DFT results

| compound | symmetry | case | functional | remark | result |
|---|---|---|---|---|---|
| gas-phase dissociation WCp(CO)(NO)⁺ → WCp(NO)⁺ + CO | - | - | ωB97M-V//ωB97X-D3(BJ) | not checked against measurements; far from the other functionals; the double hybrid and the other functionals disagree; spin-contaminated | ΔE of dissociation at 0 K 1.83 eV |
| clean (0001)-oriented α-Al2O3 surface | - | C atom (bonded to H and 2 C, and to Al of the surface) of intact adsorbed ZrCp(NMe2)3, coverage 0.73 per nm² | r2SCAN ΔSCF on r2SCAN+rVV10 geometries | not checked against measurements; partly dissociated, with a bond stretched by over 18%; at best metastable, as a reacted form is lower | core-level C 1s binding-energy shift (relative to C bonded to H, 2 C and Zr in gaseous ZrCp(NMe2)3) -0.49 eV; initial-state part of the C 1s shift (relative to C bonded to H, 2 C and Zr in gaseous ZrCp(NMe2)3) 0.29 eV; final-state (screening) part of the C 1s shift (relative to C bonded to H, 2 C and Zr in gaseous ZrCp(NMe2)3) -0.78 eV |
| bare Ru(0001) surface | - | methoxo(methyl)bis(methylcyclopentadienyl)hafnium adsorbed on a full inhibitor layer of bis(dimethylamino)dimethylsilane (bound by SiMe2(NMe2)2 → SiC6H17N2* + ½ H2; 1.9 per nm²), 1.57 nm² cell | rev-vdW-DF2//r2SCAN+rVV10 | not checked against measurements | ΔE_ads for the molecularly adsorbed state (negative = stable) -0.70 eV |
| cluster of 6 Cu atoms on a MoS2 monolayer | - | unreacted with the surface | HSE06+D3(BJ)//r2SCAN+rVV10 | the same calculation in r2SCAN+rVV10 missed its lab check | energy of the heaped or upright form less the flat-lying form -0.19 eV |
| amorphous oxide of Ga and Zn in the atomic ratio 1:2 | - | O atom (bonded to 1 Ga and 3 Zn; 3.92 Å from the defect) at an O vacancy holding two H (charge +2; as one H on metal and a hydroxyl; the missing O was bonded to 1 Ga and 3 Zn; nearest metals Ga at 1.9 Å, Zn at 1.9 Å, Zn at 2.1 Å, Zn at 2.8 Å and Zn at 3.3 Å) | r2SCAN | not checked against measurements; a learned potential made the glass; without the cell's charged background, about 0.2 eV higher per unit of positive charge; with the core hole its sign may differ | O 1s binding energy shift in the initial-state approximation, relative to the O mean in the pristine film 1.00 eV; O 1s BE shift (initial state only, same atom, defective minus pristine) -0.04 eV |
| Ru(chd)(CO)3 adsorbed on Ru/Si-terminated CsCl-type RuSi(110) | - | chd: 1,3-cyclohexadiene | rev-vdW-DF2 | this method missed its lab check | adsorption energy ΔE_ads (exothermic negative) -0.63 eV; ΔEf [Ru(s), CH4(g), H2O(g), H2(g) reference] 11.38 eV |
| wurtzite ZnO with Mg on 58.3% of the cation sites | - | stress-free, one quasi-random Mg28Zn20O48 cell | PBEsol | not checked against measurements | unit-cell dimension a 3.260 Å; c-axis lattice parameter 5.140 Å |
| amorphous mixed oxide of indium, gallium and zinc in the atomic proportions 1:2:1 | - | O atom (of a hydroxyl; neighbours Ga at 1.92 Å (which has 5 O), Zn at 2.07 Å (5 O); H at 0.971 Å; 0.97 Å from the defect) at interstitial H (charge -1; as a hydroxyl; nearest metals Ga at 2.4 Å, Zn at 2.5 Å, Zn at 2.5 Å, In at 2.6 Å and Ga at 2.8 Å) | LAK on r2SCAN geometries | such values missed their lab check; a learned potential made the glass; metals trap two of the electrons, and in HSE06 such forms are almost never as stable as charge +1; the sign means little, as η is near 1 | ¹⁷O quadrupolar coupling constant C_Q 6.85 MHz; EFG tensor asymmetry 0.91 |
| CF3 adsorbed on bare anatase TiO2(101) | - | coverage 0.86 per nm², intact | rev-vdW-DF2//r2SCAN+rVV10 | not checked against measurements; a self-trapped state could be lower; the gap nearly closes, so it's sensitive to the cell and method | adsorbate binding energy Eb (more negative = stronger binding) -2.07 eV |
| the reaction SiH2Cl2* → SiHCl2* + H* on Si-terminated CoSi2(111) precovered with 6.3 CH2CHCH2 per nm² | - | 1.12 nm² cell | harmonic transition-state theory on rev-vdW-DF2 | this method missed its lab check on clean surfaces' barriers; the surface itself rearranges; the search may have missed a lower arrangement of the layer; the barrier may be too low, as DFT didn't follow the whole path; a lower path may have been missed | log10(kf/s⁻¹) at 200 °C -9.3; log10(kf/s⁻¹) at 300 °C -5.7; log10(kf/s⁻¹) at 400 °C -3.1; log10 of the unblocked reaction probability per gas-surface encounter at 300 °C (no blocking by the layer) -18.1 |
| aqueous conversion of [Zr(H3SiO4)(OH)(H2O)6]²⁺ (dodecahedral, singlet, ligand bound by 1 O, protonated at O ×3) to [Zr(H3SiO4)(OH)(H2O)5]²⁺ (pentagonal bipyramidal, singlet, ligand bound by 1 O, protonated at O ×3) | - | balanced by liquid water; ligand, in any protonation state: silicate | LC-ωPBE-D3(BJ)/SMD//B3LYP-D4 with no outer waters | not checked against measurements | ΔG⦵ at 25 °C -8.2 kJ/mol |
| amorphous HfO2 with 6.7 OH per nm² | - | C atom (bonded to 3 H and C; one of 3 alike) of intact adsorbed GaEt3, coverage 0.84 per nm² | r2SCAN ΔSCF on r2SCAN+rVV10 geometries | its lab check passed, but had no case like this; one small patch, and a learned potential made the glass | C 1s XPS binding energy referred to the vacuum level of the surface before adsorption and calibrated to a single measured peak 288.81 eV |
| ZrCu4Ag | F-43m, #216 | r2SCAN structure | HSE06 + Boltzmann transport with a constant mean free path | the same calculation in r2SCAN missed its lab check; the mean Hall coefficient's sign depends on the scattering that is assumed | ordinary Hall effect (OHE) coefficient at 295 K (weak field, negative for electrons) -1.80 ×10⁻¹⁰ m³/C |
| Sn-doped SiGe (F-43m, 2.2×10²⁰ cm⁻³, 0.926% of Si sites substituted) | - | ordered alloy, periodic array of neutral dopants, at the undoped r2SCAN lattice, no spin-orbit coupling | TASK on r2SCAN geometries | not checked against measurements | EV(doped) − EV(undoped) with the host cores aligned 0.010 eV; retained spectral weight at the valence band maximum (VBM) 99 %; atom-projected weight of Sn at the valence band edge EV 0.9 %; conduction-band shift ΔEc relative to the undoped crystal, aligned at the host cores 0.000 eV; remaining spectral weight at the bottom of the conduction band 100 %; Sn character of the CBM 0.6 % |
| amorphous mixed oxide of indium, gallium and zinc in the atomic proportions 4:1:1 | - | In atom (bonded to 6 O; 3.72 Å from the defect) at an O vacancy (charge +2; the missing O was bonded to 3 In and 1 Zn; nearest metals In at 2.3 Å, In at 2.4 Å, In at 2.4 Å, Zn at 2.7 Å and Ga at 3.6 Å) | HSE06 on r2SCAN geometries | such values missed their lab check, which had only other elements; a learned potential made the glass; includes a lasting rearrangement of the glass | QCC C_Q for In-115 227 MHz |
| gas-phase reaction Zn(OtBu)2 + H2O → Zn(OH)(OtBu) + tBuOH | - | - | ωB97M(2)//PBE0-D3(BJ) | not checked against measurements | ΔH(298 K) of reaction 3.3 kJ/mol |